Simulation summary

According to r²SCAN+D3(BJ), In8Te4Se3S (P3m1) has a density of 5.463 g/cm³, a mean distance to the nearest neighbour of 2.726 Å, a lattice constant a of 4.158 Å, a lattice constant c of 34.47 Å and a mean distance from the In site to its 4 nearest neighbours of 2.747 Å.